{"formula": "BaMg4", "sg": "I4/mmm, No. 139", "xc": "DFT (PBEsol)", "intrinsic resistivity at 300 K [uOhm cm]": 25}
{"formula": "Ru3Ir", "sg": "P-6m2, No. 187", "xc": "DFT (PBEsol)", "intrinsic resistivity at 300 K [uOhm cm]": 7}